We ran r2SCAN on an In atom (bonded to 6 O at 2.07 to 2.47 Å) in amorphous In-Ga oxide (In:Ga = 2:1) (defect-free, quenched sample 7) (remark: such values missed their lab check, which had only other elements; a learned potential made the glass; the sign means little, as η is near 1) and found that its ¹¹⁵In nuclear quadrupole coupling constant (C_Q) is 245 MHz and its electric field gradient asymmetry parameter is 0.94.
We ran LAK on r²SCAN geometries on an In atom (bonded to 6 O; 2.99 Å from the defect) at interstitial H (charge -1; as a hydroxyl; nearest metals In at 2.6 Å, In at 2.6 Å, In at 3.0 Å, In at 3.0 Å and Ga at 3.2 Å) in amorphous In-Ga-O with In:Ga = 3:1 (remark: such values missed their lab check, which had only other elements; a learned potential made the glass; it may ionize in a larger cell; metals trap two of the electrons, and in HSE06 such forms are almost never as stable as charge +1; includes a lasting rearrangement of the glass) and found that its ¹¹⁵In nuclear quadrupole coupling constant (C_Q) is -316 MHz.